Calculated properties

At the MACE-MPA-0 (machine-learned potential) level, a 2D form of BN (boron nitride) (+0.75% equibiaxial in-plane strain) shows an E(ε) − E(0) of 2.493 meV per atom and an average in-plane stress (tensile positive) of 1.934 N/m.
According to rigid-ion Morse (force field), Ba2TiSnO6 (No. 25) ([001] axis strained uniaxially by -1.6%) (remark: doubtful) has an E(ε) − E(0) of 2.020 meV per atom and a σ_uniaxial (tensile > 0) of -3.058 GPa.
According to DFT-PBEsol, SnWO5 (No. 6) ([100] axis strained uniaxially by -2.4%) has an E(ε) − E(0) of 4.843 meV per atom and a σ_uniaxial (tensile > 0) of -4.352 GPa.
According to MEAM (force field), MnFeNi6 (No. 123) (+1% (001) biaxial strain) has an E(ε) − E(0) of 1.667 meV per atom and a mean in-plane normal stress in the tension-positive convention of 2.332 GPa.
According to PET-OMat-S+D3(BJ) (machine-learned potential), Cs6OCl4 (No. 167) (-2% (0001) biaxial strain) has an E(ε) − E(0) of 2.478 meV per atom and a mean in-plane normal stress in the tension-positive convention of -0.537 GPa.
At the PET-MAD-S 1.6 (machine-learned potential) level, CaGa4O7 (No. 15) ([001] axis strained uniaxially by -3%) shows an E(ε) − E(0) of 5.819 meV per atom and a σ_uniaxial (tensile > 0) of -4.495 GPa.
At the DFT-r2SCAN level, vacancy-ordered double perovskite cesium hexaiodostannate ([001] axis strained uniaxially by -2%) shows an E(ε) − E(0) of 0.533 meV per atom and a σ_uniaxial (tensile > 0) of -0.173 GPa.
At the MACE-MPA-0 (machine-learned potential) level, Pd6GeSi2 (No. 174) (-3% (0001) biaxial strain) shows an E(ε) − E(0) of 12.43 meV per atom and a mean in-plane normal stress in the tension-positive convention of -4.671 GPa.
According to MACE-MPA-0 (machine-learned potential), Li2PdH4 (No. 139) (+3% (001) biaxial strain) has an E(ε) − E(0) of 4.521 meV per atom and a mean in-plane normal stress in the tension-positive convention of 2.384 GPa.
At the DFT (LDA) level, BiSbTe3 (No. 11) (-0.5% (001) biaxial strain) shows an E(ε) − E(0) of 0.327 meV per atom and a mean in-plane normal stress in the tension-positive convention of -0.341 GPa.
According to DFT-PBEsol, wurtzite ZnS (P63mc) (-1% uniaxial strain along [11-20]) has an E(ε) − E(0) of 0.630 meV per atom and a σ_uniaxial (tensile > 0) of -0.949 GPa.
At the MACE-MPA-0 (machine-learned potential) level, a 2D form of CdZnCl4 (+3.6% equibiaxial in-plane strain) shows an E(ε) − E(0) of 13.48 meV per atom and an average in-plane stress (tensile positive) of 1.335 N/m.
According to GFN1-xTB (tight binding), InAl3P2As2 (No. 160) (-1.5% (0001) biaxial strain) has an E(ε) − E(0) of 4.236 meV per atom and a mean in-plane normal stress in the tension-positive convention of -2.029 GPa.
According to MACE-MPA-0+D3(BJ) (machine-learned potential), MoSSe (No. 187) (+2% (0001) biaxial strain) has an E(ε) − E(0) of 12.49 meV per atom and a mean in-plane normal stress in the tension-positive convention of 5.022 GPa.
At the DFT (LDA) level, InAlN2 (Cm) (+3% uniaxial strain along [100]) shows an E(ε) − E(0) of 7.242 meV per atom and a σ_uniaxial (tensile > 0) of 6.479 GPa.
According to SevenNet-0+D3(BJ) (machine-learned potential), HfTi2Ni3Sn3 (No. 44) ([001] axis strained uniaxially by +0.8%) has an E(ε) − E(0) of 0.521 meV per atom and a σ_uniaxial (tensile > 0) of 1.184 GPa.
According to optB88-vdW, Te3MoO12 (R-3) (+0.5% biaxial strain in the (0001) plane) has an E(ε) − E(0) of 0.295 meV per atom and a mean in-plane normal stress in the tension-positive convention of 0.673 GPa.
At the DFT-PBEsol level, a 2D form of Sn2CO2 (+6% equibiaxial in-plane strain) (remark: doubtful) shows an E(ε) − E(0) of 51.12 meV per atom.
According to PBE+D3(BJ), Bi2Sb4Se2Te7 (No. 12) ([010] axis strained uniaxially by +1.6%) has an E(ε) − E(0) of 1.231 meV per atom and a σ_uniaxial (tensile > 0) of 0.835 GPa.
According to DFT-PBEsol, SnSiO4 (No. 4) (+1% (010) biaxial strain) has an E(ε) − E(0) of 0.135 meV per atom and a mean in-plane normal stress in the tension-positive convention of 0.494 GPa.
According to PET-OMAD-S (machine-learned potential), Hf2ZrTiO8 (No. 121) ([110] axis strained uniaxially by +2%) has an E(ε) − E(0) of -0.397 meV per atom and a σ_uniaxial (tensile > 0) of 0.102 GPa.
According to DFT-PBEsol, a sheet of InSbTe3 (+0.75% biaxial strain in its plane) has an E(ε) − E(0) of 0.686 meV per atom and an average in-plane stress (tensile positive) of 0.561 N/m.
At the DFT-PBE level, ZnO (zinc(II) oxide) (No. 136) ([001] axis strained uniaxially by +2%) shows an E(ε) − E(0) of 2.079 meV per atom and a σ_uniaxial (tensile > 0) of 2.423 GPa.
According to SevenNet-l3i5 (machine-learned potential), LiBS2 (lithium metathioborate) (No. 156) ([0001] axis strained uniaxially by -1%) has an E(ε) − E(0) of 0.614 meV per atom and a σ_uniaxial (tensile > 0) of -1.310 GPa.
At the PET-OMat-S (machine-learned potential) level, Si5C4Ge (No. 8) ([100], [010] shear strain component = +4.5%) shows an E(ε) − E(0) of 7.451 meV per atom and a shearing stress of 4.136 GPa.
According to PET-OMat-S (machine-learned potential), WMo (No. 38) ([010] axis strained uniaxially by -1.5%) has an E(ε) − E(0) of 4.485 meV per atom and a σ_uniaxial (tensile > 0) of -5.923 GPa.
According to DFT-PBEsol, AgAu2N (No. 123) (ε_biax = +1% in the (001) plane, all other strains zero) has an E(ε) − E(0) of 3.354 meV per atom and a mean in-plane normal stress in the tension-positive convention of 2.927 GPa.
According to SevenNet-l3i5 (machine-learned potential), GeSi9 (No. 119) ([100] axis strained uniaxially by -0.8%) has an E(ε) − E(0) of 0.518 meV per atom and a σ_uniaxial (tensile > 0) of -0.998 GPa.
At the rigid-ion Morse (force field) level, cubic BTO ([001] axis strained uniaxially by +3%) shows an E(ε) − E(0) of 4.348 meV per atom and a σ_uniaxial (tensile > 0) of 3.536 GPa.
According to MACE-MPA-0 (machine-learned potential), TaWC2 (No. 12) (-1.5% (001) biaxial strain) has an E(ε) − E(0) of 9.694 meV per atom and a mean in-plane normal stress in the tension-positive convention of -9.728 GPa.
According to PET-MAD-S 1.6 (machine-learned potential), ZrTi2N3 (No. 71) ([010] axis strained uniaxially by -2%) has an E(ε) − E(0) of 7.071 meV per atom and a σ_uniaxial (tensile > 0) of -10.90 GPa.
At the DFT-PBE level, a 2D form of HfTiSe4 (uniaxial strain εxx = +1%, x ∥ shortest lattice vector) shows an E(ε) − E(0) of 0.542 meV per atom and a uniaxial stress (tension positive) of 0.573 N/m.